First-principles data

Calculations on AlLa3O6 [Cmc21] with r2SCAN+rVV10, at 0 K, by one route yield a Psp of 26.7 μC/cm².